DFT results

PBEsol predicts that Au1 Ca8 Pd5 Zn2 [#42] has a volume of 24 Å³ per atom. PET-MAD-S 1.6 (machine-learned potential) predicts that a Sc-for-Hf substitution (site 2 of 3) in Al2 C2 Hf3 Ta1 [#156] (sublattice concentration 1/12) has a substitutional energy of 0.4 eV. HSE06 gives a (100)-oriented surface of As3 Ga2 In1 [#5] (18.4 Å thick film) an electron affinity χ of 4.0 eV. PET-MAD-S 1.6 (machine-learned potential) predicts that neutral interstitial Sr in In1 Pd2 Sr1 [#166] (supercell size: 32 atoms, reference: pure elements) has a formation energy E_f of 1.1 eV. rVV10 predicts that a neutral interstitial O atom in Mo3 S7 Te1 Ti1 [#156] (simulation box of 36 atoms) (remark: doubtful: the average over energy may be far from the value at the Fermi level itself, and can even change the other way) has an electronic DOS in a window of about ±0.4 eV centered on the Fermi energy of 0.177 states/eV per atom. r²SCAN+rVV10 gives a (100)-oriented surface of ordered In0.4Al0.6Sb [#44] (8.9 Å thick film) a theoretical smallest direct gap of 1.091 eV. r²SCAN+D3(BJ)-ATM gives ScAuAl [P-62c] an E_f of -0.8 eV/atom. PBEsol predicts that a P-for-As substitution (3-fold site) in As3 Sr1 [#12] (sublattice concentration 1/48) has an electronic DOS in a window of about ±0.4 eV centered on the Fermi energy of 0.158 states/eV per atom. HSE06 gives Cd1 Hg1 Se1 Te1 [#8] a theoretical bandgap of 0.2 eV. r2SCAN gives a neutral Ti-site vacancy (7-fold site) in Ge1 Si1 Ti1 Zr1 [#6] (simulation box of 32 atoms) a mean outward relaxation of the nearest neighbours around the defect of -0.060 Å and a largest displacement of a host atom of 0.111 Å. HSE06+D3(BJ) predicts that HfTaSe2Te2 [Cm] has a theoretical bandgap of 0.0 eV. PET-OMat-S (machine-learned potential) gives IrCo [Pnma] an E_f of 0.0 eV/atom. vdW-DF-cx predicts that Al3 Ni1 Pt2 [#160] (remark: doubtful: it includes the strain energy of another functional's geometry) has an E_f of -0.6 eV/atom. r2SCAN gives Pb5 S4 Se4 Sn3 [#25] an E_f of -0.6 eV/atom. PBEsol predicts that a (100) film of Ge1 Mn2 Si1 Y1 (about 8 Å thick, with iron in place of the outermost manganese) has a work function Φ of 4.1 eV. PBEsol gives Ag5Cu [P4/mmm] an E_f of 0.0 eV/atom.